Simulation summary

α-quartz SiO2(0001) with 9.7 geminal silanols per nm², after adding 5.6 HCl per nm², one impact of a neutral 25 eV Ar atom, incident along the normal, on a line that passes 1.41 Å from Cl 2.6 Å above the top and 1.92 Å from H 2.7 Å above the top, slab at 0 K, depths below the host's highest atom, negative above it
functional: r²SCAN molecular dynamics
remark: the total energy wasn't well conserved; one trajectory, not a mean
ΔPE at 34 fs: 1.37 eV
ΔPE at 41.3 fs: 0.86 eV
ΔPE at 86.8 fs: 8.70 eV
ΔPE at 234.8 fs: 9.30 eV
ΔPE at 341.4 fs: 6.91 eV
ΔPE at 467.9 fs: 4.82 eV

pristine Pt(111), surface Pt atom (bonded to H and 9 Pt, and to Si of the adsorbate; 0.1 Å above the adsorbate-free surface's top heavy atom; one of 3 alike) beside reacted Si2H6 (split into 2 × SiH (on Pt) and 4 × H (on Pt)), θ = 0.94 nm⁻²
functional: r²SCAN on r²SCAN+rVV10 geometries
remark: other products may be lower
net Bader charge of the platinum atom in the ground state: -0.45 e
QTAIM charge of Pt in the presence of the core hole, including the hole's charge: -0.30 e

[Pt(C3H4N2)(OH)4(H2O)](aq), octahedral, singlet, ligand bound by 1 ring N, protonated at ring N; ligand, in any protonation state: imidazole
functional: B3LYP-D4/C-PCM with no outer waters
Pt–N_ring bond distance: 2.043 Å
min. bond length (Pt-OH): 1.967 Å
longest Pt–OH bond length: 2.018 Å
length of the Pt–O(aqua) bond: 2.110 Å

layered hexagonal (held flat) GaN with Zn on 8.33% of the cation sites and Si on 8.33% of the cation sites, clamped to the wurtzite phase's (0001) plane at +2% biaxial strain, one quasi-random Ga40Zn4Si4N48 cell
functional: LDA
remark: the same calculation in HSE06 missed its lab check
theoretical bandgap (counting any defect levels): 1.75 eV

wurtzite AlN (space group P63mc), Ru on Al's site, charge -2, spin 3/2, about C3v symmetry, nucleus: N with 3 Al at 1.81 to 1.82 Å and 1 Ru at 2.21 Å, 2.21 Å from the atom with the most spin, mean of 3 alike
functional: r²SCAN on HSE06 geometries
remark: in a test radical the isotropic part was over 25% off the all-electron value
isotropic part of the nitrogen-14 hyperfine tensor: 5.08 MHz
nitrogen-14 anisotropic hyperfine parameter (A∥ − a)/2: 0.70 MHz

GaN (gallium nitride), boron on the gallium site neighboring an interstitial beryllium atom, charge 0, C1 but nearly Cs symmetry, local vibrational mode: the 11th highest of 13, in a phonon gap
functional: r²SCAN
remark: its lab check passed, but had no case like this
harmonic vibrational frequency: 411 1/cm
harmonic wavenumber ν̃ after ¹¹B → ¹⁰B isotope substitution of the defect boron atom: 413 1/cm

ZnTe (space group F-43m), B on Te's site
functional: HSE
nearest-neighbour distance dNN of B (neighbour: Zn), charge +1: 2.21 Å
off-center displacement of B (charge state +1): 0.79 Å
nearest-neighbour distance dNN of B (neighbour: Zn), charge 0: 2.08 Å
off-center displacement of B (charge state 0): 0.60 Å

Al8SbAs7 (space group F-43m), interstitial Ar, an ordered alloy, with the pure elements as reservoirs
functional: HSE
remark: a lower state may be missing; not checked against measurements
ΔHf (EF = E_VBM + Eg/2): 4.22 eV
most stable charge state with the Fermi level at midgap: 0.00 e
formation energy E_f of the defect with charge 0 for a Fermi level at the top of the valence band: 4.22 eV

amorphous In-Zn mixed oxide with a molar In-to-Zn ratio of 2:1, Zn atom (bonded to 4 O; 3.87 Å from the defect) at an O vacancy (charge 0; the missing O was bonded to 3 In and 1 Zn; nearest metals Zn at 1.8 Å, In at 1.8 Å, In at 2.5 Å, In at 2.7 Å and Zn at 3.8 Å)
functional: r²SCAN
remark: not checked against measurements; a learned potential made the glass; with the core hole its sign may differ
Zn 1s BE shift (initial state only) vs. mean Zn BE of the defect-free film: -0.30 eV
change in the atom's initial-state Zn 1s binding energy on introducing the defect: -0.07 eV

A-lanthanum oxide, nitrogen on the oxygen site neighboring zirconium on the lanthanum site, charge -2, on the O site with 6 La at 2.73 Å, atom: O with 3 La at 2.40 to 2.56 Å and 1 Zr at 2.41 Å, 2.4 Å from the defect
functional: r²SCAN ΔSCF
remark: such values missed their lab check
O 1s core-level shift relative to the same site in the perfect crystal: -0.47 eV
O 1s core-level binding energy shift relative to the average over O sites in the perfect crystal: -0.34 eV
O 1s initial-state CLS vs. the equivalent site in defect-free bulk: -0.27 eV
final-state contribution to the O 1s core-level shift relative to the same site in the perfect crystal: -0.20 eV

4H-silicon carbide, scandium on the silicon site, 4H polytype, quasicubic silicon site, -1 charge state
functional: HSE06 (partly with r²SCAN force constants) + T-matrix
remark: not checked against measurements; the defect's scattering is probably a little low; a charged defect's resonance can depend on the cell's size; from a small supercell, whose images affect the defect strongly
lowest resonant phonon-scattering frequency, sharp or broad, from the scattering phase shifts: 5.5 THz

HCl-dosed clean amorphous InGaZnO4, 12.0 HCl/nm², recoil ejection of Ga(OH2) from the surface, entire Ga(OH2) fragment knocked perpendicularly away from the surface, initially held by 4 Ga–O bonds with its Ga atom 6.90 Å lower than the highest atom, lateral cell area 1.16 nm², 0 K
functional: r²SCAN+rVV10 on r²SCAN geometries
remark: not checked against measurements; a learned potential made the glass
neutral Ga(OH2) removal energy at frozen geometry: 14.76 eV

ordered Hf0.5Zr0.5O2 (space group Pc, monoclinic), carbon on the oxygen site neighboring strontium on the hafnium site, polar orthorhombic phase, Hf and Zr in alternate (001) planes, charge -1, at a 3-fold site of O, C1 symmetry, local vibrational mode: the highest of 2, mainly a stretch of O-C
functional: r²SCAN
remark: its lab check passed, but had no case like this
harmonic vibrational frequency: 877 1/cm
vibrational frequency in the harmonic approximation with the defect's C labelled as ¹³C rather than ¹²C: 858 1/cm
¹⁸O-labelled mode wavenumber in the harmonic approximation (label replacing one ¹⁶O at 1.47 Å from the C of the defect): 858 1/cm

the reaction Ti(CH3CH(CH3)O)3* → Ti(CH3CH(CH3)O)2* + CH3CH(CH3)O* on Si/Ti-terminated C54-TiSi2(131) (axes a < b < c)
functional: harmonic transition-state theory on RPBE//rev-vdW-DF2
remark: the barrier may be too low, as DFT didn't follow the whole path
lg(k_fwd/s⁻¹) at 200 °C: -2.7
lg(k_fwd/s⁻¹) at 300 °C: -0.1
lg(k_fwd/s⁻¹) at 400 °C: 1.8
log10 of the reverse reaction rate per site in s⁻¹ at unit coverages and 300 °C: 1.6

non-crystalline In–Ga–Zn oxide with [In]:[Ga]:[Zn] = 1:3:6, H atom (of a hydroxyl; nearest O at 0.991 and 1.77 Å; its O has Zn at 1.94 Å (which has 4 O), Zn at 1.99 Å (5 O), Zn at 2.07 Å (5 O)) at interstitial H (charge +1; as a hydroxyl; nearest metals Zn at 2.3 Å, Zn at 2.4 Å, Zn at 2.5 Å, Ga at 2.8 Å and Zn at 2.8 Å)
functional: r²SCAN
remark: such values missed their lab check, which had only other elements; a learned potential made the glass
nuclear quadrupole coupling constant C_Q of ²H: 0.214 MHz
EFG tensor asymmetry: 0.04

hafnon (hafnium silicate), vanadium on the hafnium site, charge -1, spin 1, about Cs symmetry, nucleus: Hf with 8 O at 2.10 to 2.29 Å, 3.52 Å from the atom with the most spin
functional: DD-PBE0 on HSE06 geometries
remark: hardly checked against measurements for such a metal; the isotropic part lacks core polarization
isotropic hyperfine coupling constant of ¹⁷⁷Hf: 2.92 MHz
axial part (A∥ − A_iso)/2 of the ¹⁷⁷Hf hyperfine tensor: 0.20 MHz

gas-phase reaction Hf(CH3)2Cp2 + HOSiH2OSiH2OH → Hf(OSiH2OSiH2OH)(CH3)2Cp + CpH, path: direct proton transfer from the second OH; second reactant: a molecular model of a pair of neighbouring silanols; surface modeled: silica
functional: ωB97M-V//ωB97X-D3(BJ)
remark: not checked against measurements; part of the path wasn't followed, so the barrier may be higher
ΔHTS (298 K, singlet, step 2 of 2, vs. separated reactants): 29.2 kJ/mol

NbC (space group Fm-3m), interstitial Cl, another low site, Cl takes a site of C and pushes that atom out, Cl next to 6 Nb and 13 C, host C displaced off the lattice sites, 0.10 Å from the nearest ideal C site
functional: PBEsol on rescaled r²SCAN geometries
remark: not checked against measurements; the small cell strains the interstitial, raising its energy
relative energy E_rel with respect to the site most favoured by r2SCAN (Cl with 6 Nb and 6 C neighbours, host C pushed off its lattice site, no zero-point correction): 0.09 eV

elementary step CH2CHCH* → CH2CCH* + H* on RhAl(110) (Al/Rh termination, Al(CH3) precoverage 5.9 nm⁻²), in-plane cell area 1.01 nm²
functional: harmonic transition-state theory on optB88-vdW//rev-vdW-DF2
remark: the same calculation in rev-vdW-DF2 missed its lab check on clean surfaces' barriers; the layer rearranges into a higher form than its reference, and a lower one may exist; an adsorbed state may be short-lived; the barrier may be far too high, as the path may not begin at the reactant's lowest pose; only an estimate, as no saddle converged
lg(k_fwd/s⁻¹) at 200 °C: 1.3
lg(k_fwd/s⁻¹) at 300 °C: 3.3
lg(k_fwd/s⁻¹) at 400 °C: 4.8

monoclinic ZrO2 (space group P21/c), Y on Zr's site next to a vacancy of O, in its lowest form at each charge
functional: HSE
remark: not checked against measurements
E(0/1−) - E_VBM: 4.51 eV
∂(ε(0/-1) − E_VBM)/∂P: 3 meV/GPa
pressure coefficient of EC − ε(0/-1): -6 meV/GPa

polar Pca2₁ HfO2 containing Ba on 6.25% of cation sites together with compensating O-site vacancies on 3.12% of O sites, (001) film, -2% biaxial strain, Hf30Ba2O62 SQS cell, single domain, axis 1 = long axis, axis 3 ∥ P (fluorite reference)
functional: r²SCAN+rVV10
remark: not checked against measurements
piezoelectric coefficient e33: -0.95 C m⁻²
piezoelectric coefficient e31: -0.93 C m⁻²
piezoelectric coefficient e32: -1.78 C m⁻²
piezoelectric coefficient e15: -0.10 C m⁻²
piezoelectric coefficient e24: 0.55 C m⁻²

CoSi2 (space group Fm-3m), randomly placed interstitial C atoms, 12.1 per 100 lattice sites, begun on the site that a DFT search chose, begun with parallel moments, atoms at rest, averaged over directions, two spin channels in parallel
functional: PBEsol + Kubo-Greenwood
remark: not checked against measurements; the interstitials may not be on their most stable site; another site could change it twofold or more; many defects may have changed form on relaxing; some light atoms bonded to each other; not fully relaxed
ρ0: 142 μΩ·cm
ρ_res/c (c = defect concentration): 12 μΩ cm per % of sites

gas-phase protolysis Ir(acac)(cod) + CH3CH(CH3)OH → Ir(CH3CH(CH3)O)(cod) + Hacac, Hacac: acetylacetone (enol), acac: acetylacetonate, cod: 1,5-cyclooctadiene
functional: ωB97X-D3(BJ)
interatomic distance R(Ir-O) of the newly created bond in the first product: 1.98 Å
MBO(Ir–O) for the new bond in the first product: 0.70
Hirshfeld charge of Ir in the first product: 0.22 e
H-O distance (new bond, second product): 1.01 Å
Mayer bond order between the newly bonded H and O atoms in the second product: 0.86

(2×1) phase of H-covered Ge(001), neutral Se atom on Ge's site, A = 1.28 nm² per surface cell
functional: HSE06-D3(BJ)//r²SCAN+rVV10
remark: r2SCAN+rVV10 missed its lab check; includes a rearrangement of the surface
energy of the atom in the outermost layer relative to the ninth layer: -1.12 eV
segregation energy from the ninth to the third atomic layer (under a dimer row), negative if favourable: -0.81 eV

bare GaAs(110), surface As atom (bonded to 3 Ga, and to B of the adsorbate; 0.2 Å below the adsorbate-free surface's top heavy atom) beside intact adsorbed BF3, coverage 0.74 per nm²
functional: HSE06 ΔSCF on r²SCAN+rVV10 geometries
remark: its lab check passed, but had no case like this; its calibration, in a metal, may not carry over
As 3d5/2 core-level binding energy (CLBE, from the surface's pre-adsorption vacuum level, aligned to one measured peak): 45.88 eV

Al(CH3)2Cl adsorbed on Al-terminated Al3Ti(110) precovered with 3.6 CH3CH(CH3)O per nm², 1.4 nm² cell
functional: r²SCAN+rVV10//rev-vdW-DF2
remark: the same calculation in rev-vdW-DF2 missed its lab check on clean surfaces; the layer rearranges into a higher form than its reference, and a lower one may exist; an adsorbed state may be short-lived
adsorption energy, with more negative values meaning stronger binding: -1.08 eV

non-crystalline In–Ga–Zn oxide with [In]:[Ga]:[Zn] = 5:1:6, In atom (bonded to 5 O and 1 H; to 6 O without the defect; 1.84 Å from the defect) at an O vacancy with one H 2.7 Å away (charge -1; as H on metal; the missing O was bonded to 1 In and 3 Zn; the metals nearest to the vacant site are Zn at 1.6 Å, Zn at 1.8 Å, In at 2.0 Å, Zn at 2.2 Å and Zn at 3.1 Å)
functional: HSE06 on r²SCAN geometries
remark: such values missed their lab check, which had only other elements; a learned potential made the glass; it may ionize in a larger cell; metals trap two of the electrons, and in HSE06 such forms are almost never as stable as charge +1
¹¹⁵In NMR quadrupolar coupling parameter C_Q: 119 MHz

Si (silicon), gold substitutional neighboring a sulfur substitutional, charge-state-specific ground-state geometry
functional: HSE
remark: the spin is unsure
E(1+/0) - E_VBM: 0.53 eV
∂(ε(+1/0) − E_VBM)/∂P: -4 meV/GPa
pressure coefficient of EC − ε(+1/0): -14 meV/GPa

F-terminated monoclinic HfO2(001) (7.6 bridging F/nm²), C atom (bonded to O and 2 C, and to O of the surface) of intact adsorbed hexafluoroacetylacetone (enol), θ = 0.95 nm⁻²
functional: r²SCAN ΔSCF on r²SCAN+rVV10 geometries
remark: its lab check passed, but had no case like this; one of several forms of this termination; the surface is metastable, as it has a lower form; at best metastable, as a reacted form is lower
C 1s core-level binding energy (CLBE, from the surface's pre-adsorption vacuum level, aligned to one measured peak): 294.73 eV

the reaction SiH2I2* → SiHI2* + H* on Si-terminated tetragonal MoSi2(112) precovered with 3.6 (Cp) per nm², 1.65 nm² cell
functional: harmonic transition-state theory on RPBE//rev-vdW-DF2
remark: the layer rearranges into a higher form than its reference, and a lower one may exist; the search may have missed a lower arrangement of the layer; the barrier may be too low, as DFT didn't follow the whole path; the reactant is unbound in this method, so this means little
lg(k_fwd/s⁻¹) at 200 °C: -8.6
lg(k_fwd/s⁻¹) at 300 °C: -5.0
lg(k_fwd/s⁻¹) at 400 °C: -2.4

Ti-site B in amorphous Ru50Ti50, site-averaged
functional: PBEsol on r²SCAN geometries
remark: not checked against measurements; a learned potential made the glass; only 1 site gave a value
substitutional formation energy referenced to bulk B and bulk Ti: 1.24 eV

polar Pca2₁ HfO2 containing Mg on 6.25% of cation sites together with compensating O-site vacancies on 3.12% of O sites, epitaxially strained to the (001) plane of the polar phase at -2% biaxial strain, in its own lowest-energy orientation, single Hf30Mg2O62 SQS
functional: r²SCAN+rVV10
volume/cation: 32.86 Å3
in-plane film stress, averaged over the two in-plane directions (tensile > 0): -2.3 GPa